Simulation summary

At the PET-OMat-S (machine-learned potential) level, a (010)-oriented monoclinic Mo3N4Ta surface in C2/m (5.7 Å slab) shows a specific surface energy of 2.04 J m-2.